tetragonal HgZrMg in P4/nmm; PBEsol; E_form: -0.2 eV/atom
tetragonal Fe5B2Si in I4/mcm; PBEsol; E_form: -0.4 eV/atom
tetragonal InCs2Br4Cl in I4mm; r2SCAN; E_form: -1.7 eV/atom
tetragonal NbAu3Te4 in P-42m; rSCAN (remark: doubtful: it includes the strain energy of another functional's geometry); E_form: -0.1 eV/atom
orthorhombic VSr3N3 in Cmcm; PBEsol; E_form: -1.0 eV/atom
ZrCo2Si3 in I4/mmm; PBEsol; E_form: -0.8 eV/atom
cubic ScSrBa2O6 in Fm-3m; r2SCAN; E_form: -2.4 eV/atom
Pb4HgSe5 in I4/mmm; PBEsol; E_form: -0.4 eV/atom
tetragonal PdPtRhCr in P4mm; r2SCAN; E_form: -0.2 eV/atom
trigonal CrRbTe2O8 in P-3; PBEsol; E_form: -1.2 eV/atom
tetragonal Al2Co3Zr in P4/mmm; RPA@PBEsol (remark: doubtful: it includes the strain energy of another functional's geometry); E_form: -0.4 eV/atom
rhombohedral CdAg2AuSc4 in R-3m; PBEsol; E_form: -0.5 eV/atom
SiC in Imm2; SevenNet-l3i5 (machine-learned potential) (remark: doubtful: it includes the strain energy of another functional's geometry); E_form: 0.7 eV/atom [experiment: SiC (phase not stated): formation enthalpy = -65.3 kJ/mol, or -0.338 eV/atom (298 K)]
monoclinic MgCa4SrO6 in C2/m; MS-PBEl (remark: doubtful: it includes the strain energy of another functional's geometry); E_form: -2.7 eV/atom
orthorhombic Ni2Co3CuTa2 in Cmmm; HSE06; E_form: 0.1 eV/atom
tetragonal MgCs2H4 in I4/mmm; HSE06; E_form: -0.3 eV/atom